crystal  symmetry  system  functional  remark  defect formation energy [eV]
BaCdOPo  P63mc  neutral O vacancy, 32-atom cell, from the pure elements  r2SCAN+D3(BJ)-ATM  doubtful: it includes the strain energy of another functional's geometry  3.72
Al1 Cu5 Ti6  #99  Al_Ti^{0} defect (site 5 of 6), 48-atom supercell, referenced to the pure elements  PBEsol  -  -0.14
Ag6 Sb1 Sn1  #123  V_Sb^{0} defect, 32-atom supercell, referenced to the pure elements  MACE-MPA-0 (machine-learned potential)  -  0.80
MnRh5Cu2  I4/mmm  neutral Rh-on-Mn antisite, 32-atom cell, from the pure elements  MACE-MPA-0 (machine-learned potential)  -  0.56
C8 Si5 W3  #8  V_W^{0} defect (site 3 of 3), 32-atom supercell, referenced to the pure elements  r2SCAN+SOC  doubtful: it includes the strain energy of another functional's geometry  1.04
N4 Nb2 Ta1 V1  #156  Vac_V^{0} defect, 32-atom supercell, referenced to the pure elements  SevenNet-l3i5 (machine-learned potential)  -  2.18
Al1 Mg1 Pt2  #123  V_Al^{0} defect, 32-atom supercell, referenced to the pure elements  HSE06  doubtful: it includes the strain energy of another functional's geometry  2.15
PbAl2ZrO6  R3  neutral Zr-on-Al antisite (site 1 of 2), 70-atom cell, from the pure elements  r2SCAN+rVV10  -  0.86
Ga6 In1 P7  #44  V_P^{0} defect (site 3 of 4), 28-atom supercell, referenced to the pure elements  PBEsol  -  2.73
Au2 Ba1 O2  #141  O_i^{0} defect, 30-atom supercell, referenced to the pure elements  SevenNet-l3i5 (machine-learned potential)  -  0.34
Sc5Rh6Ga  Immm  neutral Sc vacancy (site 3 of 3), 24-atom cell, from the pure elements  vdW-DF3-opt1  doubtful: it includes the strain energy of another functional's geometry  3.65
C2 Ge7 Si7  #8  Si_i^{0} defect, 32-atom supercell, referenced to the pure elements  PBEsol  doubtful: it relaxed to a cell whose proportions differ from the given one's by over 8%  1.28
TiNiC  P-62m  neutral Ti-on-Ni antisite, 27-atom cell, from the pure elements  MACE-MPA-0 (machine-learned potential)  -  0.01
Hf4 S1 Se6 Te1  #156  V_Hf^{0} defect (site 2 of 4), 36-atom supercell, referenced to the pure elements  HSE06+D3(BJ)  doubtful: it includes the strain energy of another functional's geometry  9.01
Pt2 S3 Se3 Ti1  #8  V_S^{0} defect (site 1 of 3), 27-atom supercell, referenced to the pure elements  rSCAN  doubtful: it includes the strain energy of another functional's geometry  1.51
Ca2 Pd9 Sb4  #164  V_Pd^{0} defect (next to 3 Ca, 5 Pd and 3 Sb), 45-atom supercell, referenced to the pure elements  HSE06  doubtful: it includes the strain energy of another functional's geometry  0.44